compound; space group; system; theory; remark; result
a-WO3 surface (4.1 OH nm⁻²) representing the native oxide of tungsten; -; "MoO2Cl2 adsorbed on a full inhibitor layer of butanethiol (bound by BuSH + OH* → C4H9S* + H2O; 4.1 per nm²), less one molecule per cell,, 1.46 nm² supercell, gas pressure 10 Pa"; transition-state theory on HSE06-D3(BJ)//r2SCAN+rVV10; "not checked against measurements; one patch of a glass that a learned potential made; with estimated vibrations"; common logarithm of the fraction of sites occupied by the intact molecule at equilibrium at 400 °C, disregarding reactions -6.4
substoichiometric polar Pca2_1 ZrO2 with uncompensated oxygen vacancies occupying 1.56% of the O sublattice; -; Zr32O63 cell, single-domain (111) film at -2% equibiaxial strain, index 1 for the long axis and 3 for the direction of polarization with respect to fluorite; r2SCAN; not checked against measurements; "piezoelectric stress constant e33 -2.13 C m⁻²; piezoelectric stress constant e31 -1.38 C m⁻²; piezoelectric stress constant e32 -2.00 C m⁻²; piezoelectric stress constant e15 -0.16 C m⁻²; piezoelectric stress constant e24 0.77 C m⁻²"
Mn segregant at the Al-terminated Mo(110)/α-Al2O3(0001) coincidence interface; -; substituting for Mo 1.7 Å from the interface plane, one solute atom per 0.77 nm², matched at 11:4 surface cells, rotated by 7.1°, Al2O3 strained by 2.4% and -3.9%; r2SCAN; "not checked against measurements; an idealized interface, with no sites tried inside the Al2O3; the cell's two interfaces act on each other across the thin layer"; dopant or impurity segregation energy, bulk Mo substitutional site as zero (negative if trapped) -0.12 eV
individual Co atom on the (111) surface of Pt; -; -; transition-state theory on RPBE with r2SCAN+rVV10's prefactor; the same calculation in r2SCAN+rVV10 missed its lab check on barriers; "hopping rate per path in the easiest direction at 25 °C 6.5e+08 s⁻¹; hopping rate per path in the easiest direction at 100 °C 2.8e+09 s⁻¹; hopping rate per path in the easiest direction at 250 °C 1.5e+10 s⁻¹; hopping rate per path in the easiest direction at 400 °C 3.7e+10 s⁻¹"
first intermediate in the aqueous oxidation of the Si-H bond of SiHF2-H by HO2⁻; -; "3 further explicit waters, etchant at 1 mol/L, multistep oxidation; at this point: adduct"; B3LYP-D4/C-PCM; -; "Si-H bond distance (bond to the leaving group) 1.484 Å; new-bond length d(Si–O) 1.688 Å; ∠(new ligand–central atom–leaving group) 119 degrees"
OH* → H* + O* on O-precovered Rh(111) (7.9 O atoms/nm²); -; lateral cell area: 1.01 nm²; optB88-vdW//rev-vdW-DF2; "the same calculation in rev-vdW-DF2 missed its lab check on clean surfaces' barriers; the layer rearranges into a higher form than its reference, and a lower one may exist; the search may have missed a lower arrangement of the layer"; "barrier height from the adsorbed reactant to the transition state 1.52 eV; reverse activation energy relative to the separately adsorbed products 1.09 eV; ΔETS relative to the clean surface (gas-phase reference for both) 1.25 eV"
the product complex of the gas-phase reaction Hf(CH3CH2NCH3)4 + SiH3OH → Hf(CH3CH2NCH3)3(OSiH3) + CH3CH2NHCH3; -; "singlet; second reactant: a molecular model of a lone silanol, in its smallest model; surface modeled: silica"; ωB97X-D3(BJ); -; "hydrogen–nitrogen distance for the bond that the reaction forms 1.02 Å; MBO(H–N) for the bond formed during the reaction 0.94"
Al5Y3O12 garnet; -; Mg_{Y} defect, under the most favourable growth conditions for the dopant, Δμ_Mg = -4.85 eV and Δμ_Y = -8.19 eV relative to the elemental phases; r2SCAN with HSE06 band edges; not checked against measurements; "formation energy in the +1 charge state with the Fermi level at the valence band maximum 2.13 eV; formation energy in the -1 charge state with the Fermi level at the valence band maximum 3.89 eV; ΔHf (EF = E_VBM + Eg/2) 0.76 eV"
orthorhombic Pca2₁ HfO2; -; (111) thin film under +2% biaxial strain; r2SCAN; not checked against measurements; "lattice parameter a 5.299 Å; b 5.071 Å; c lattice parameter 5.091 Å"
rhombohedral Sb2Te3; -; B_{Sb} defect; r2SCAN+rVV10; -; Bader charge of the B atom in charge state 0 -0.01 e
perovskite (CaTiO3)_8 cell with 2 H inserted interstitially and 1 of the Ca sites left empty; -; most favorable arrangement found, P1 symmetry, no external stress; r2SCAN+rVV10; not checked against measurements; "normalized projection of the VBM onto O atoms 0.95; normalised weight w_Ti at the conduction band edge 0.94"
the Σ11 (441)/(-2-25)[1-10] asymmetric tilt grain boundary in CsCl-type RhAl; -; -; r2SCAN; not checked against measurements; work of separation per unit area 2.95 J/m²
gas-phase dissociative ionization e⁻ + SH(NEtMe) → S(NEtMe)⁺ + H + 2 e⁻; -; -; r2SCAN-D4//ωB97X-D3(BJ); not checked against measurements; thermochemical reaction threshold ΔE(0 K) 10.39 eV
amorphous indium gallium zinc oxide with an atomic ratio of In:Ga:Zn = 1:1:4; -; In atom (bonded to 5 O at 2.06 to 2.18 Å), defect-free, melt-quenched sample 1; r2SCAN with semicore states; "such values missed their lab check, which had only other elements; a learned potential made the glass"; QCC C_Q for In-115 114 MHz
AlN; -; Ti_{Al} defect, charge +1, atom: N with 3 Al at 1.91 to 1.93 Å and 1 Ti at 1.92 Å, 1.9 Å from the defect; r2SCAN ΔSCF; such values missed their lab check; "EB(N 1s) − EB(N 1s, perfect crystal) 0.74 eV; initial-state contribution to the N 1s core-level shift relative to the perfect crystal 1.06 eV; final-state term of the N 1s CLS (referenced to the defect-free bulk) -0.32 eV"
[Ga(H2O)6]3+ + C5H7O2- = [Ga(C5H7O2)(H2O)4]2+ + 2 H2O (aqueous); -; ligand, in any protonation state: acetylacetonate; PBE0-D3(BJ)/SMD//B3LYP-D4 with 12 explicit outer waters; "the same calculation in ωB97M-V/SMD missed its lab check; the method's mean absolute error on like measurements is 2.2 log units"; base-10 logarithm of the binding constant K at 25 °C 12.7
reaction TaF3(NH2)(g) → TaF3(g) + NH2(g); -; -; r2SCAN-D4//ωB97X-D3(BJ); not checked against measurements; 0 K bond dissociation energy 3.84 eV
Heusler LuCu2In; Fm-3m; averaged over orientations, single crystal with fully diffuse surfaces; RPBE + a Boltzmann size-effect model; "not checked against measurements; its bulk resistivity comes from a calculation that missed its lab check"; "square-wire resistivity at 295 K and 5 nm linewidth 42.8 micro-ohm cm; square-wire resistivity at 295 K and 10 nm linewidth 28.7 micro-ohm cm; square-wire resistivity at 295 K and 20 nm linewidth 21.6 micro-ohm cm; square-wire resistivity at 295 K and 50 nm linewidth 17.5 micro-ohm cm"
gas-phase reaction SnCl3 → SnCl2 + Cl; -; -; PBE0-D3(BJ); -; "Sn-L bond length in the reactant (L = leaving ligand, bound through Cl) 2.332 Å; Wiberg-Mayer bond order to the leaving group (total) 0.89; relaxed stretching force constant of the bond being broken 207 N/m; Bader charge of the leaving ligand in the reactant -0.53 e; De (frozen fragment geometries) 200 kJ mol⁻¹"
bare Mo(110) slab; -; "reaction [O]* + Mo(CO)6 → [O]Mo(CO)5* + CO at a full inhibitor layer of CF3COOH (bound by CF3COOH → C2OF3* + O* + ½ H2; 3.9 per nm²), 1.54 nm² supercell, gas pressure 10 Pa"; transition-state theory on rev-vdW-DF2//r2SCAN+rVV10; "not checked against measurements; with estimated vibrations"; "log10 of the site-normalized net reaction rate in s⁻¹ at 150 °C, with competing channels neglected -24.1; log10 of the site-normalized net reaction rate in s⁻¹ at 250 °C, with competing channels neglected -20.2; log10 of the site-normalized net reaction rate in s⁻¹ at 350 °C, with competing channels neglected -17.5"
Cl-loss channel forming Ga(PH3)⁻ in DEA to gaseous GaCl(PH3); -; -; CCSD(T)//ωB97X-D3(BJ); not checked against measurements; thermochemical reaction threshold ΔE(0 K) 4.34 eV
the reactant complex of the gas-phase reaction SiCl(CH3)3 + Si(O)(OSiH3)3 → SiCl(CH2)(CH3)2 + Si(OH)(OSiH3)3; -; "doublet; second reactant: a molecular model of a non-bridging oxygen, which is an Si-O radical; surface modeled: silica"; ωB97X-D3(BJ); -; "length of the C–H bond that is cleaved in the reaction 1.10 Å; MBO(C–H) for the bond broken during the reaction 0.92; oxygen–hydrogen distance for the bond that the reaction forms 2.63 Å; MBO(O–H) for the bond formed during the reaction 0.00"
amorphous InGaZnO4 cooled from the melt at 270 K/ps; -; "O atom (neighbours Ga at 1.93 Å (which has 4 O), Ga at 2.00 Å (6 O), In at 2.23 Å (5 O), In at 2.55 Å (5 O); 2.48 Å from the defect) at an O vacancy (charge 0; the missing O was bonded to 1 In, 1 Ga and 2 Zn; nearest metals Zn at 1.8 Å, Ga at 1.9 Å, In at 2.0 Å, Zn at 2.5 Å and Zn at 3.7 Å)"; r2SCAN; "not checked against measurements; a learned potential made the glass; with the core hole its sign may differ"; "O 1s binding energy shift in the initial-state approximation, relative to the O mean in the pristine film -0.05 eV; initial-state oxygen 1s core-electron binding energy minus that of the same atom without the defect 0.44 eV"
alpha-Al2O3; R-3c; Cl on O's site next to interstitial H, charge +1, spin 1/2, about C1 symmetry, nucleus: Cl with 4 Al at 2.14 to 2.26 Å, part of the defect, 3.64 Å from the atom with the most spin; r2SCAN on HSE06 geometries; "this charge is never the stable one; the isotropic part lacks core polarization; in a test radical the isotropic part was over 25% off the all-electron value"; "³⁵Cl isotropic hyperfine coupling constant -0.53 MHz; ³⁵Cl dipolar hyperfine constant T (A∥ = a_iso + 2T) 0.07 MHz"